First-principles data

[GGA-PBEsol] wurtzite ZnO with Na on 8.33% of the cation sites and compensating vacancies on 4.17% of the O sites, fully relaxed, single Zn44Na4O46 SQS (remark: the same calculation in r2SCAN+rVV10 missed its lab check; the gap is narrow, which makes responses unsure): ε∞ (E ⊥ c) = 5.15, ε∞ parallel to c = 5.22